DFT-PBE predicts that NbTaSrLi₂O₇ (Cmmm) has an electron band mass of 0.42 m_e.